Simulation summary

compound & symmetry & method & result \\
\hline
NaBiSe2 (100) surface & I41/amd & r2SCAN+rVV10 & surface energy 0.36 J/m² \\
Be3TeSe2 & P31 & a fit to the RPA's screening (on r2SCAN's bands) & inverse range of the screening 1.25 Å⁻¹ \\
Fe2ZnGa4Ge & Pnnm & r2SCAN meta-GGA & density 7.08 g/cm³; energy above competing phases 53 meV/atom; cohesive energy 3.28 eV/atom \\
Rb2KAg9Au6 & Pnma & r2SCAN meta-GGA & formation energy -0.10 eV per atom \\